Computed values

With r2SCAN, we obtain for Al2 C1 N1 Ti4 [No. 164] a DOS at EF of 0.51 per eV per atom.